Cu3Au-type PtCu3 | PBEsol (remark: without LO-TO splitting) | highest-frequency Γ mode without LO–TO splitting 240 cm⁻¹